With DFT-r2SCAN, we obtain for an O atom (bonded to 2 Ga and 1 Zn; 3.06 Å from the defect) at interstitial H (charge +1; as a hydroxyl; nearest metals Ga at 2.3 Å, Zn at 2.6 Å, Zn at 2.6 Å, Ga at 3.0 Å and Zn at 3.3 Å) in amorphous Ga-Zn-O with Ga:Zn = 2:1 (remark: such values missed their lab check; a learned potential made the glass) a quadrupole coupling C_Q of ¹⁷O of 4.82 MHz and a field-gradient asymmetry η of 0.83.
Calculations on an O atom (neighbours Zn at 1.98 Å (which has 4 O), In at 2.17 Å (5 O), In at 2.21 Å (6 O), In at 2.32 Å (6 O); 2.87 Å from the defect) at interstitial H (charge -1; as H on metal; nearest metals In at 1.8 Å, Zn at 2.2 Å, Zn at 2.5 Å, In at 2.7 Å and In at 3.0 Å) in amorphous In-Zn-O with In:Zn = 2:1 with LAK on r2SCAN geometries (remark: such values missed their lab check; a learned potential made the glass; usually not the lowest form at this charge; includes a lasting rearrangement of the glass; the sign means little, as η is near 1) yield a quadrupole coupling C_Q of ¹⁷O of -2.40 MHz and a field-gradient asymmetry η of 0.77.
Calculations on an O atom (bonded to 3 In; 2.79 Å from the defect) at interstitial H (charge +1; as a hydroxyl; nearest metals In at 2.5 Å, In at 2.6 Å, In at 2.7 Å, In at 2.8 Å and In at 3.0 Å) in amorphous In2O3 with HSE06 on r2SCAN geometries (remark: such values missed their lab check; a learned potential made the glass) yield a quadrupole coupling C_Q of ¹⁷O of 4.86 MHz.
Calculations on an O atom (bonded to 3 Ga; 3.04 Å from the defect) at an O vacancy holding one H (charge -1; as H on metal; the missing O was bonded to 1 In and 2 Ga; nearest metals Ga at 1.6 Å, In at 1.7 Å, Ga at 2.2 Å, Ga at 3.3 Å and In at 3.4 Å) in amorphous In-Ga oxide (In:Ga = 1:5) with HSE06 on r2SCAN geometries (remark: such values missed their lab check; a learned potential made the glass; metals trap two of the electrons, and in HSE06 such forms are almost never as stable as charge +1; includes a lasting rearrangement of the glass) yield a quadrupole coupling C_Q of ¹⁷O of 5.56 MHz.
Calculations on an O atom (bonded to 3 In and 1 Zn; 2.98 Å from the defect) at an O vacancy (charge 0; the missing O was bonded to 1 In and 2 Ga; nearest metals In at 1.6 Å, Ga at 1.7 Å, Ga at 2.2 Å, Zn at 3.4 Å and Zn at 3.5 Å) in a-InGaZnO (In:Ga:Zn = 2:1:1) with DFT-r2SCAN (remark: such values missed their lab check; a learned potential made the glass; the sign means little, as η is near 1) yield a quadrupole coupling C_Q of ¹⁷O of 1.83 MHz and a field-gradient asymmetry η of 0.97.
Calculations on an O atom (bonded to 4 Zn; 3.02 Å from the defect) at an O vacancy with one H 4.1 Å away (charge -1; as H on metal; the missing O was bonded to 1 In and 3 Zn; the metals nearest to the vacant site are In at 1.4 Å, Zn at 1.8 Å, Zn at 2.1 Å, Zn at 2.7 Å and Zn at 3.3 Å) in amorphous In-Zn-O with In:Zn = 1:3 with DFT-r2SCAN (remark: such values missed their lab check; a learned potential made the glass; it may ionize in a larger cell; metals trap two of the electrons, and in HSE06 such forms are almost never as stable as charge +1) yield a quadrupole coupling C_Q of ¹⁷O of -2.37 MHz and a field-gradient asymmetry η of 0.25.
Calculations on an O atom (bonded to 4 In; 3.51 Å from the defect) at an O vacancy with one H 4.1 Å away (charge -1; as H on metal; the missing O was bonded to 2 In and 2 Zn; the metals nearest to the vacant site are Zn at 1.6 Å, In at 1.8 Å, In at 2.5 Å, In at 3.1 Å and Zn at 3.3 Å) in amorphous In-Zn oxide (In:Zn = 1:1) with LAK on r2SCAN geometries (remark: such values missed their lab check; a learned potential made the glass; metals trap two of the electrons, and in HSE06 such forms are almost never as stable as charge +1) yield a quadrupole coupling C_Q of ¹⁷O of 2.28 MHz.
Calculations on an O atom (bonded to 1 In, 2 Ga and 1 Zn at 1.89 to 2.27 Å) in a-InGaZnO (In:Ga:Zn = 1:4:1) (sample 5, generated by quenching, no defect introduced) with DFT-r2SCAN (remark: such values missed their lab check; a learned potential made the glass) yield a quadrupole coupling C_Q of ¹⁷O of -1.73 MHz and a field-gradient asymmetry η of 0.85.
Calculations on an O atom (bonded to 1 In, 1 Ga and 2 Zn; 3.63 Å from the defect) at interstitial H (charge -1; as a hydroxyl; nearest metals Ga at 2.4 Å, Ga at 2.6 Å, Ga at 2.6 Å, Zn at 2.7 Å and Zn at 2.8 Å) in a-InGaZnO (In:Ga:Zn = 1:1:4) with LAK on r2SCAN geometries (remark: such values missed their lab check; a learned potential made the glass; it may ionize in a larger cell; metals trap two of the electrons, and in HSE06 such forms are almost never as stable as charge +1; includes a lasting rearrangement of the glass) yield a quadrupole coupling C_Q of ¹⁷O of -2.20 MHz.
With HSE06 on r2SCAN geometries, we obtain for an O atom (bonded to 2 Ga and 2 Zn; 3.48 Å from the defect) at an O vacancy (charge +2; the missing O was bonded to 1 Ga and 2 Zn; nearest metals Ga at 1.8 Å, Zn at 2.1 Å, Zn at 2.5 Å, Zn at 3.2 Å and Zn at 3.6 Å) in amorphous Ga-Zn-O with Ga:Zn = 1:5 (remark: such values missed their lab check; a learned potential made the glass) a quadrupole coupling C_Q of ¹⁷O of 2.54 MHz.
Calculations on an O atom (bonded to 1 In, 1 Ga and 2 Zn; 3.56 Å from the defect) at an O vacancy (charge +2; the missing O was bonded to 2 In and 2 Zn; nearest metals In at 2.0 Å, In at 2.2 Å, Zn at 2.6 Å, Zn at 2.9 Å and Zn at 3.1 Å) in a-InGaZnO (In:Ga:Zn = 3:1:1) with LAK on r2SCAN geometries (remark: such values missed their lab check; a learned potential made the glass; includes a lasting rearrangement of the glass) yield a quadrupole coupling C_Q of ¹⁷O of 2.69 MHz.
With LAK on r2SCAN geometries, we obtain for an O atom (bonded to 3 In; 3.28 Å from the defect) at an O vacancy with one H 2.2 Å away (charge -1; as H on metal; the missing O was bonded to 1 In, 1 Ga and 1 Zn; the metals nearest to the vacant site are In at 1.6 Å, Ga at 1.7 Å, Zn at 2.5 Å, Zn at 2.7 Å and Ga at 3.7 Å) in non-crystalline InGaZnO4 (remark: such values missed their lab check; a learned potential made the glass; metals trap two of the electrons, and in HSE06 such forms are almost never as stable as charge +1) a quadrupole coupling C_Q of ¹⁷O of 5.06 MHz.
Calculations on an O atom (bonded to 1 In and 2 Ga; 3.94 Å from the defect) at an O vacancy (charge 0; the missing O was bonded to 2 In, 1 Ga and 1 Zn; nearest metals Zn at 1.4 Å, In at 1.8 Å, In at 2.3 Å, Ga at 2.7 Å and Ga at 3.8 Å) in a-InGaZnO (In:Ga:Zn = 2:3:1) with LAK on r2SCAN geometries (remark: such values missed their lab check; a learned potential made the glass) yield a quadrupole coupling C_Q of ¹⁷O of 4.92 MHz.
With LAK on r2SCAN geometries, we obtain for an O atom (bonded to 3 Zn; 3.21 Å from the defect) at an O vacancy holding two H (charge 0; as two H on metals; the missing O was bonded to 2 Ga and 1 Zn; nearest metals Ga at 1.8 Å, Ga at 1.9 Å, Zn at 2.5 Å, Ga at 2.6 Å and Zn at 3.2 Å) in a-InGaZnO (In:Ga:Zn = 1:3:6) (remark: such values missed their lab check; a learned potential made the glass) a quadrupole coupling C_Q of ¹⁷O of 3.93 MHz.
Calculations on an O atom (bonded to 2 Ga and 1 Zn; to 1 In, 2 Ga and 1 Zn without the defect; 3.04 Å from the defect) at interstitial H (charge +1; as a hydroxyl; nearest metals Zn at 2.2 Å, Zn at 2.4 Å, In at 2.6 Å, Zn at 2.6 Å and Ga at 2.9 Å) in a-InGaZnO (In:Ga:Zn = 1:3:2) with DFT-r2SCAN (remark: such values missed their lab check; a learned potential made the glass) yield a quadrupole coupling C_Q of ¹⁷O of 3.83 MHz and a field-gradient asymmetry η of 0.41.
With DFT-r2SCAN, we obtain for an O atom (bonded to 4 Zn; 3.15 Å from the defect) at an O vacancy (charge 0; the missing O was bonded to 4 Zn; nearest metals Zn at 1.7 Å, Zn at 1.8 Å, Zn at 1.9 Å, Zn at 2.1 Å and Zn at 3.2 Å) in amorphous In-Zn oxide (In:Zn = 1:5) (remark: such values missed their lab check; a learned potential made the glass; it may ionize in a larger cell) a quadrupole coupling C_Q of ¹⁷O of -3.05 MHz and a field-gradient asymmetry η of 0.76.
Calculations on an O atom (bonded to 3 In and 1 Zn at 2.03 to 2.40 Å) in a-InGaZnO (In:Ga:Zn = 2:1:2) (sample 7, generated by quenching, no defect introduced) with HSE06 on r2SCAN geometries (remark: such values missed their lab check; a learned potential made the glass) yield a quadrupole coupling C_Q of ¹⁷O of 5.10 MHz.
With HSE06 on r2SCAN geometries, we obtain for an O atom (bonded to 1 Ga and 3 Zn; 3.80 Å from the defect) at an O vacancy (charge +2; the missing O was bonded to 2 In and 2 Zn; nearest metals Zn at 2.1 Å, In at 2.2 Å, In at 2.3 Å, Zn at 2.4 Å and Zn at 3.2 Å) in a-InGaZnO (In:Ga:Zn = 5:1:6) (remark: such values missed their lab check; a learned potential made the glass) a quadrupole coupling C_Q of ¹⁷O of -3.49 MHz.
With DFT-r2SCAN, we obtain for an O atom (bonded to 2 In and 2 Zn at 1.94 to 2.59 Å) in a-InGaZnO (In:Ga:Zn = 2:1:3) (sample 5, generated by quenching, no defect introduced) (remark: such values missed their lab check; a learned potential made the glass) a quadrupole coupling C_Q of ¹⁷O of -1.80 MHz and a field-gradient asymmetry η of 0.69.
With LAK on r2SCAN geometries, we obtain for an O atom (bonded to 3 In and 1 Zn; 3.02 Å from the defect) at interstitial H (charge -1; as a hydroxyl; nearest metals Zn at 2.6 Å, In at 2.6 Å, Ga at 2.6 Å, Zn at 2.6 Å and Ga at 2.7 Å) in a-InGaZnO (In:Ga:Zn = 5:1:3) (remark: such values missed their lab check; a learned potential made the glass; it may ionize in a larger cell; metals trap two of the electrons, and in HSE06 such forms are almost never as stable as charge +1; includes a lasting rearrangement of the glass) a quadrupole coupling C_Q of ¹⁷O of 1.95 MHz.
With LAK on r2SCAN geometries, we obtain for an O atom (neighbours Ga at 1.80 Å (which has 4 O), Zn at 1.88 Å (3 O), Zn at 1.93 Å (4 O); 2.96 Å from the defect) at an O vacancy holding one H (charge +1; as H on metal; the missing O was bonded to 2 Ga and 1 Zn; nearest metals Zn at 1.9 Å, Ga at 2.0 Å, Ga at 3.1 Å, Zn at 3.3 Å and Zn at 3.5 Å) in amorphous Ga-Zn-O with Ga:Zn = 1:1 (remark: such values missed their lab check; a learned potential made the glass) a quadrupole coupling C_Q of ¹⁷O of 4.18 MHz and a field-gradient asymmetry η of 0.37.
Calculations on an O atom (bonded to 4 In at 2.08 to 2.32 Å) in a-InGaZnO (In:Ga:Zn = 4:1:1) (sample 6, generated by quenching, no defect introduced) with DFT-r2SCAN (remark: such values missed their lab check; a learned potential made the glass) yield a quadrupole coupling C_Q of ¹⁷O of 2.25 MHz and a field-gradient asymmetry η of 0.62.
With DFT-r2SCAN, we obtain for an O atom (bonded to 3 Ga; 2.86 Å from the defect) at interstitial H (charge -1; as a hydroxyl; nearest metals Ga at 2.4 Å, Ga at 2.6 Å, Ga at 3.0 Å, Ga at 3.4 Å and Ga at 3.4 Å) in non-crystalline Ga2O3 (remark: such values missed their lab check; a learned potential made the glass; metals trap two of the electrons; includes a lasting rearrangement of the glass) a quadrupole coupling C_Q of ¹⁷O of 6.35 MHz and a field-gradient asymmetry η of 0.32.
With DFT-r2SCAN, we obtain for an O atom (bonded to 3 In and 1 Ga at 1.98 to 2.22 Å) in amorphous In-Ga-O with In:Ga = 3:1 (sample 8, generated by quenching, no defect introduced) (remark: such values missed their lab check; a learned potential made the glass) a quadrupole coupling C_Q of ¹⁷O of 2.85 MHz and a field-gradient asymmetry η of 0.47.